| crystal | space group | system | theory | remark | result |
|---|---|---|---|---|---|
| CH3C(C)CH2 adsorbed on Al/Ru-terminated RuAl(110) | - | - | rev-vdW-DF2 | - | minimum adsorbate–surface C–Ru distance 1.88 angstrom; minimum adsorbate–surface C–Al distance 2.53 angstrom; maximum C-C bond length within the adsorbate 1.51 angstrom; longest C–H bond in the adsorbed species 1.10 angstrom |
| hexagonal V2AlC | P63/mmc | Pd diffusing by the vacancy mechanism, replacing aluminum, with an aluminum-site vacancy as its partner | PBEsol on r2SCAN geometries | not checked against measurements; activation energies built on it missed their lab check | migration barrier within the (001) plane 0.92 eV; highest transition-state energy among the impurity hops, referenced to the ground-state impurity–vacancy complex 0.92 eV |
| zinc-blende ZnS | F-43m | Ag on Zn's site next to interstitial H, in its lowest form at each charge | r²SCAN | the pair may not be bound; not checked against measurements | min eig(Pij), elastic dipole tensor, q = -2, EF − E_VBM = 0 (positive for expansion) 4.5 eV; intermediate principal double-force moment of the defect (elastic dipole, positive = expansive), charge -2, Fermi level at the top of the valence band 6.1 eV; P1 in the -2 charge state for EF = Ev (elastic dipole principal values ordered P1 ≥ P2 ≥ P3, positive for dilatation of the crystal) 7.6 eV |
| initially clean Ag(111) after adsorption of 10.4 N atoms per nm² | - | removal of one surface atom as Ag(g), 0.86 nm² surface cell | RPBE//r2SCAN+rVV10 | not checked against measurements; a rebuilt layer, which a real surface needn't reach; an upper bound | lowest removal energy found among the sites, with any ligands supplied by the surface 2.54 eV |
| a-Ga2O3 | - | Ga atom (bonded to 5 O; 2.93 Å from the defect) at interstitial H (charge -1; as H on metal; nearest metals Ga at 1.6 Å, Ga at 1.8 Å, Ga at 2.8 Å, Ga at 2.9 Å and Ga at 3.0 Å) | r²SCAN | not checked against measurements; a learned potential made the glass; usually not the lowest form at this charge; without the cell's charged background, about 0.2 eV higher per unit of positive charge; with the core hole its sign may differ | Ga 1s binding energy shift in the initial-state approximation, relative to the Ga mean in the pristine film -0.01 eV; initial-state contribution to the Ga 1s binding energy shift, referenced to the same atom with no defect present -0.19 eV |
| reaction RuCp2* → Ru(Cp)* + (Cp)* on Ru(10-15) precovered with 11.8 H per nm² | - | surface cell area 1.69 nm² | r2SCAN+rVV10//rev-vdW-DF2 | the same calculation in rev-vdW-DF2 missed its lab check on clean surfaces' barriers | ETS relative to the gas-phase reactant -2.43 eV |
| wet acid-etch step hydrolysing the Hf-O bond of HfF3-OSi(OH)3, a cluster model of Hf silicate, with H3O⁺ in water | - | extra explicit H2O: 3, etchant: 1 mol/L, reaction type: hydrolysis | r2SCAN-D4/SMD//B3LYP-D4 | this method missed its lab check; includes the metal's uptake of water; the metal may hold too few waters; forms with a further bridge, which can be much lower, were left out | free energy barrier to Hf–O bond breaking measured from the isolated reactants at 25 °C -38.5 kJ mol⁻¹ |
| amorphous oxide of Ga and Zn in the atomic ratio 1:1 | - | Zn atom (bonded to 4 O; 3.24 Å from the defect) at an O vacancy with one H 3.9 Å away (charge -1; as H on metal; the missing O was bonded to 3 Ga; the metals nearest to the vacant site are Ga at 1.3 Å, Ga at 1.5 Å, Zn at 1.8 Å, Zn at 3.2 Å and Zn at 3.3 Å) | r²SCAN | not checked against measurements; a learned potential made the glass; metals trap two of the electrons; without the cell's charged background, about 0.2 eV higher per unit of positive charge; with the core hole its sign may differ | Zn 1s binding energy shift in the initial-state approximation, relative to the Zn mean in the pristine film -0.06 eV; initial-state contribution to the Zn 1s binding energy shift, referenced to the same atom with no defect present 0.06 eV |
| isolated Co adatom on Cu(100) with 25% Cr in the top layer | - | - | transition-state theory on r2SCAN+rVV10 with PBEsol's prefactor | not checked against measurements; the added element's arrangement is assumed; the prefactor is assumed, and may be tenfold off | kex per path, adatom ↔ surface atom (T = 25 °C) 0.0021 s⁻¹; kex per path, adatom ↔ surface atom (T = 100 °C) 2.5 s⁻¹; kex per path, adatom ↔ surface atom (T = 250 °C) 7700 s⁻¹; kex per path, adatom ↔ surface atom (T = 400 °C) 660000 s⁻¹ |
| the sixth intermediate in the aqueous cleavage of the Si-N bond of Si(NH2)3-NHSi(OH)3 (a cluster model of silicon nitride) by HF with H3O⁺ | - | 3 further explicit waters, etchant at 1 mol/L, its parts already together, associative path; at this point: adduct | ωB97M-V/SMD//B3LYP-D4 | - | Si–N(leaving group) Wiberg bond index 0.45 |
| h-BN | P63/mmc | (O_N–C_N) defect complex, using measured cell parameters, net charge 0 | r²SCAN | such values missed their lab check, which had only other elements | initial-state ΔBE(B 1s) vs. defect-free crystal (single atom at r = 0.8 Å from defect center) -0.32 eV; B 1s binding energy shift from the defect-free crystal in the initial-state approximation, for one atom 1.9 Å from the defect centre (lower value of 2 site types at this distance) -1.35 eV; B 1s BE shift vs. defect-free bulk in the initial-state approximation (single atom 1.9 Å from the defect centre, higher-valued of 2 environments at this distance) 1.43 eV; initial-state ΔBE(B 1s) vs. defect-free crystal (single atom at r = 2.6 Å from defect center) 1.50 eV; initial-state ΔBE(B 1s) vs. defect-free crystal (single atom at r = 2.7 Å from defect center) -1.48 eV; initial-state ΔBE(B 1s) vs. defect-free crystal (single atom at r = 4.0 Å from defect center) 0.45 eV |
| C | Fd-3m | N on C's site next to O on C's site, charge 0, spin 1/2, about Cs symmetry, nucleus: N with 3 C at 1.44 to 1.46 Å, part of the defect, 2.98 Å from the atom with the most spin | r2SCAN on HSE06 geometries | in a test radical the isotropic part was over 25% off the all-electron value | a_iso(¹⁴N) 3.73 MHz; nitrogen-14 anisotropic hyperfine parameter (A∥ − a)/2 0.47 MHz |